Simulation summary

Crystal; Case; Functional; Remark; Bader charge on the attacked As atom [e]; Bader effective charge of the departing As atom [e]
As2Se3 (amorphous); reaction As-As + HF → As-F + H-As of one molecule with one As-As bond, at one 2.57 Å bond picked for a low transition state, with the attacked As bonded to 2 Se and 1 As, and the leaving As to 2 Se and 1 As at angles of 93° and 104° to the bond, before the molecule comes; r2SCAN+rVV10; a learned potential made the glass; 0.37; 0.36